Simulation summary

compound & case & functional & remark & H-Ga bond distance at the defect site [angstrom] \\
\hline
monoclinic Ga$_2$O$_3$ & H$_\text{i}$–Va$_\text{O}$ center, defect charge +1, O site with coordination number 3, local symmetry Cs & HSE06 at r2SCAN's lattice & the H fills the vacancy & 1.630 \\